Te4O9 (space group R-3), Sb substituting for Te (6-fold site), 1 in 8; RS-DDH (remark: doubtful); total spin magnetic moment of the cell 0.250 μB; largest atomic spin magnetic moment 0.018 μB